Calculated properties

r2SCAN+rVV10 shifted to the HSE06 gap run on RaCd2P2 (space group P-3m1, #164) finished: RI (long-wavelength limit) = 3.17, ion-clamped dielectric constant = 10.0, refractive index at a wavelength of 589 nm = 3.81, long-wavelength refractive-index anisotropy = 0.068, refractive-index anisotropy at 589 nm = 0.095, direct absorption onset at α = 1 μm⁻¹ = 1.34 eV
r2SCAN+rVV10 run on KCuZrTe2Se (space group Cmcm, #63) finished: reflectance at a wavelength of 450 nm = 31 %, reflectance at a wavelength of 550 nm = 40 %, reflectance at a wavelength of 633 nm = 39 %, reflectance at a wavelength of 650 nm = 38 %